Q: What does DFT-r2SCAN give for NdRuSi₃ [I4mm, no. 107]?
A: The average volume per atom is 17.6 A^3/atom.

Q: What does DFT-r2SCAN give for TiTaVIr [Pmmm, no. 47]?
A: The average Bader charge of Ti is 1.28 e, the average Bader charge of Ta is 0.57 e, the average Bader charge of V is 0.26 e and the average Bader charge of Ir is -2.12 e.

Task: estimate the DFT-r2SCAN result for GdC6N9 [Cmcm].
Answer: depth of the other spin channel's band edge below the valence band maximum 0.01 eV and opposite-spin conduction band edge above the CBM 0.20 eV

Q: What does DFT-r2SCAN give for Y₂Co₂Ga₃ [C2/m, no. 12]?
A: The 4d-projected electron count per Y site in the occupied bands is 2.1, the yttrium 4d band centre (filled states only, Fermi level at zero) is -2.28 eV, the 3d-projected electron count per Co site in the occupied bands is 7.9, the cobalt 3d band centre (filled states only, Fermi level at zero) is -1.70 eV, the 4s-projected electron count per Ga site in the occupied bands is 1.1 and the gallium 4s band centre (filled states only, Fermi level at zero) is -6.80 eV.

Q: What does DFT-r2SCAN give for CuAl₃ [Pnma, no. 62]?
A: The bare Drude plasma energy is 6.06 eV, the lowest unscreened intraband plasma energy over electric-field directions is 5.04 eV, the lowest bulk plasmon energy is 15.76 eV, the localized surface plasmon resonance quality factor −ε1/ε2 at 633 nm is 0.65, the solar energy absorption of an opaque layer is 22 % and the daylight transmission at 10 nm thickness is 8 %.

Task: estimate the r2SCAN+rVV10 result for TlBa₅I₅ [C2/m, no. 12].
Answer: average volume per atom 47.7 A^3/atom

Q: What does DFT-r2SCAN give for BaTi₅O₁₁ [P2₁/c, no. 14]?
A: The me* (DOS) is 3.0 m_e, the effective density of states in the conduction band at 300 K is 1.3e+20 per cm³, the energy separation to the next conduction band is 0.00 eV, the effective mass of holes is 3.3 m_e, the mdh* is 3.4 m_e and the effective DOS Nv (T = 300 K) is 1.6e+20 per cm³.

Q: What does r2SCAN+rVV10 give for RbCdCl₃ [Pnma, no. 62]?
A: The principal EFG component Vzz at the Rb site is -2.54 ×10²¹ V/m², the EFG asymmetry parameter η at the Rb site is 0.73, the Rb quadrupolar coupling magnitude is 8.19 MHz, the highest nuclear quadrupole resonance frequency of rubidium is 4.44 MHz, the principal EFG component Vzz at the Cd site is -5.18 ×10²¹ V/m² and the EFG asymmetry parameter η at the Cd site is 0.87.

Task: estimate the r2SCAN+rVV10 result for Cs₃CeAc₂Te₆ [C2/m, no. 12].
Answer: formation energy per atom -1.74 eV per atom

Task: estimate the DFT-r2SCAN result for PbAl₂Sb₂O₇ [R32, no. 155].
Answer: mean Bader basin volume V_Bader of Pb 23.2 Å3, mean Bader basin volume V_Bader of Al 3.5 Å3, mean Bader basin volume V_Bader of Sb 22.7 Å3 and mean Bader basin volume V_Bader of O 17.1 Å3

Task: estimate the DFT-r2SCAN result for LaRh₆Si₄ [P-6m2, no. 187].
Answer: compression modulus 210 GPa

Task: estimate the DFT-r2SCAN result for Cr4Fe [C2/m].
Answer: DOS at EF 0.067 per eV per atom

Task: estimate the r2SCAN+rVV10 result for Na₃PoS₂ [Ibam, no. 72].
Answer: interband contribution to ε2 at 3 eV 1.4 and interband contribution to ε2 at 5 eV 2.4

Task: estimate the DFT-r2SCAN result for Mg2Pt5B [I4mm].
Answer: interband contribution to ε2 at 0.5 eV 60, interband contribution to ε2 at 0.75 eV 23, interband contribution to ε2 at 1 eV 37, interband contribution to ε2 at 1.25 eV 38, interband contribution to ε2 at 1.5 eV 27 and interband contribution to ε2 at 2 eV 24

Q: What does r2SCAN+rVV10 give for Cs2Pd3USe6 [Fmmm]?
A: The nearest-neighbour bond length d(Pd–Se) is 2.46 angstrom, the nearest-neighbour bond length d(U–Se) is 2.84 angstrom and the nearest-neighbour bond length d(Cs–Se) is 3.48 angstrom.

Q: What does DFT-r2SCAN give for Zr₄Au₃In [P4/mmm, no. 123]?
A: The mean Bader basin volume V_Bader of Zr is 15.7 Å3, the mean Bader basin volume V_Bader of Au is 25.2 Å3 and the mean Bader basin volume V_Bader of In is 23.1 Å3.